Simulation summary

formula; symmetry; system; theory; remark; result
CsCl-type CoSi; -; -2.25% biaxial strain in the (001) plane; LDA; -; "density of states within about 0.2 eV of the Fermi energy 0.758 states/eV per atom; average Fermi velocity 3.191 10⁵ m/s; spin polarization P close to the Fermi level -19.98 %; maximum spin magnetic moment on a single atom 0.324 μ_B; strain energy -2.603 meV atom⁻¹; mean biaxial stress (tension positive) 0.491 GPa"
MoTeS4; P2/m; +3% biaxial strain in the (100) plane; HSEsol; -; theoretical band gap Eg 0.00 eV
Ag₄LiI₅; R3̄m; -; GGA-PBEsol; without LO-TO splitting; top zone-centre optical mode 257 cm⁻¹
Mg5STe4; I-4m2; -; GGA-PBEsol; -; bulk modulus B0 40 GPa
Tl3CO3F; P63/m; -; GGA-PBEsol; -; "average high-frequency dielectric constant 4.638; isotropically averaged refractive index n(λ → ∞) 2.154"
NaBiSeTe; R3m; -; revPBE0; -; atomic volume 30.5 A^3/atom
CdPdNiIn; F-43m; on the lattice of MgPdNiIn; LAK; -; magnetic moment 0.00 μ_B/atom
ZnGeO₃ ilmenite; -; -2.4% biaxial strain in the (0001) plane; PET-OMat-S (machine-learned potential); -; atomic volume 10.0 A^3/atom